Calculated properties

crystal & case & method & remark & electronic energy of the third intermediate relative to the separated reactants (with the bond whole and a new group other than water on the metal) [kJ/mol] & electronic energy of the fourth transition state relative to the separated reactants (2 H transfers) [kJ/mol] & electronic energy of the fourth intermediate relative to the separated reactants (with the bond whole and a new group other than water on the metal) [kJ/mol] & electronic energy of the 5th TS (Hf-O bond breaks) minus the sum of the electronic energies of the isolated reactants [kJ mol⁻¹] & electronic energy of the product complex relative to the isolated reactants [kJ mol⁻¹] \\
\hline
the aqueous cleavage of the Hf-O bond of Hf(OH)3-OZr(OH)3 (a cluster model of doped or mixed HfO2) by H3PO4 & 3 further explicit waters, etchant at 1 mol/L, a path on which the metal first binds the new group & ωB97M-V/SMD//B3LYP-D4 & this method missed its lab check; includes the metal's uptake of water; the metal may hold too few waters; forms with a further bridge, which can be much lower, were left out & -227.8 & -175.9 & -186.3 & -169.7 & -155.9 \\